Calculated properties

DFT-PBEsol gives hexagonal intermetallic YZnSn in No. 194 a theoretical density of 6.79 g/cm3, a signed distance to the hull of all other phases (positive above) of -42 meV atom⁻¹ and a density of states at the Fermi level of 0.17 per eV per atom. r2SCAN+rVV10 predicts that rhombohedral intermetallic Cd3In in No. 166 has a theoretical density of 8.35 g/cm3, a signed distance to the hull of all other phases (positive above) of 22 meV atom⁻¹, a cohesive energy Ec of 1.64 eV/atom and a density of states at the Fermi level of 0.33 per eV per atom. r2SCAN+rVV10 predicts that CdSb2S4 in C2/m has a theoretical density of 4.27 g/cm3 and a cohesive energy Ec of 3.17 eV/atom. r2SCAN+U predicts that VO(AsO4) in Cc has a theoretical density of 3.91 g/cm3 and a signed distance to the hull of all other phases (positive above) of -23 meV atom⁻¹. DFT-r2SCAN gives rhombohedral lanthanum copper scandium oxide (La6Cu7ScO14) in No. 148 a theoretical density of 5.33 g/cm3, a signed distance to the hull of all other phases (positive above) of 50 meV atom⁻¹ and a cohesive energy Ec of 5.87 eV/atom. DFT-r2SCAN gives cubic dysprosium lutetium oxide (Dy3LuO6) in No. 206 a theoretical density of 8.61 g/cm3 and a signed distance to the hull of all other phases (positive above) of 2 meV atom⁻¹. r2SCAN+rVV10 gives tetragonal zinc beryllium telluride (ZnBeTe2) in No. 115 a theoretical density of 5.43 g/cm3, a signed distance to the hull of all other phases (positive above) of 18 meV atom⁻¹ and a cohesive energy Ec of 3.12 eV/atom. DFT-r2SCAN gives ScZrNb13 in I4mm a theoretical density of 7.92 g/cm3, a signed distance to the hull of all other phases (positive above) of 35 meV atom⁻¹, a cohesive energy Ec of 6.19 eV/atom and a density of states at the Fermi level of 1.40 per eV per atom. r2SCAN+rVV10 predicts that monoclinic Rb2GeSbOS3I in No. 4 has a theoretical density of 3.70 g/cm3 and a cohesive energy Ec of 3.54 eV/atom. DFT-r2SCAN gives monoclinic ordered Ca3Al2Sb3.5As0.5 in No. 6 a theoretical density of 4.11 g/cm3, a signed distance to the hull of all other phases (positive above) of 3 meV atom⁻¹ and a cohesive energy Ec of 3.53 eV/atom. DFT-r2SCAN gives tetragonal intermetallic Ca4TlPb3 in No. 123 a theoretical density of 6.89 g/cm3, a signed distance to the hull of all other phases (positive above) of 16 meV atom⁻¹, a cohesive energy Ec of 2.97 eV/atom and a density of states at the Fermi level of 0.41 per eV per atom. DFT-r2SCAN gives rhombohedral intermetallic Zr2Nb7Pb in No. 166 a theoretical density of 8.85 g/cm3, a signed distance to the hull of all other phases (positive above) of 123 meV atom⁻¹, a cohesive energy Ec of 5.88 eV/atom and a density of states at the Fermi level of 1.13 per eV per atom. DFT-r2SCAN gives Y2Zr3Ru2 in C2/c a theoretical density of 6.69 g/cm3, a signed distance to the hull of all other phases (positive above) of 126 meV atom⁻¹, a cohesive energy Ec of 5.70 eV/atom and a density of states at the Fermi level of 1.06 per eV per atom. DFT-PBEsol gives tetragonal Y5GeS4 in No. 87 a theoretical density of 5.05 g/cm3, a signed distance to the hull of all other phases (positive above) of 2 meV atom⁻¹ and a density of states at the Fermi level of 0.34 per eV per atom. DFT-r2SCAN predicts that trigonal Si31C33 in No. 156 has a theoretical density of 3.23 g/cm3, a signed distance to the hull of all other phases (positive above) of 54 meV atom⁻¹ and a cohesive energy Ec of 6.42 eV/atom. DFT-r2SCAN predicts that cubic intermetallic NiRuBe2 in No. 225 has a theoretical density of 7.63 g/cm3, a signed distance to the hull of all other phases (positive above) of 66 meV atom⁻¹, a cohesive energy Ec of 4.98 eV/atom and a density of states at the Fermi level of 0.48 per eV per atom.